crystal & symmetry & system & method & average displacement of first-nearest-neighbor atoms away from the defect site [Å] & maximum host-atom displacement [Å] \\
\hline
PdPtGe & P31m & neutral Pd vacancy, 27-atom cell & DFT-r2SCAN & -0.012 & 0.127 \\
trigonal Mg4SnSiO8 & P3m1, trigonal & neutral vacancy on the Mg sublattice (site 2 of 2), calculated in a cell of 42 atoms & DFT-HSE06 & 0.144 & 0.180 \\
hexagonal Hf4InGeN2 & P-6m2, hexagonal & neutral vacancy on the In sublattice, calculated in a cell of 32 atoms & DFT-r2SCAN & -0.016 & 0.086 \\
monoclinic Hg2TeBr3 & P21/c, monoclinic & neutral antisite Te on the Hg sublattice (4-fold site), calculated in a cell of 24 atoms & r2SCAN+D3(BJ) & 0.046 & 0.556 \\